B3LYP-D4/C-PCM predicts that the second transition state in the aqueous cleavage of the In-O bond of In(OH)2(H2O)-OIn(OH)2(H2O) (a cluster model of In2O3) by acetic acid (3 further explicit waters, etchant at 1 mol/L, a path on which the metal first binds the new group; at this point: In-O forms) has an In–O distance to the leaving group of 2.129 Å, an imag. freq. (abs. value) of 56 cm-1, an indium–oxygen separation along the forming bond of 2.604 Å and an angle of the bond being formed to the leaving-group bond of 90 deg.